Calculated properties

Task: estimate the rev-vdW-DF2//r2SCAN+rVV10 result for the etch step F2(g) → F (on a further Si) + F (on the site's own Si), with the surface's Si-Si (the named bond) parted (the first reaction of F2 near the Si-Si back bond of (*O)(*Si)(*SiH)SiH; O inserted in one of its back bonds) on H-terminated Si(100)-(2×1) (one H per dimer atom) (simulation cell of 1.18 nm²) (remark: not checked against measurements).
Answer: relative energy of the product (separated reactants = 0) -6.03 eV

Q: What does r2SCAN-D4//ωB97X-D3(BJ) give for the gas-phase dissociative ionization e⁻ + Ir(SiH3)(CO)4 → Ir(CO)4⁺ + SiH3 + 2 e⁻ (remark: not checked against measurements)?
A: The Eth (thermochemical, 0 K) is 9.92 eV.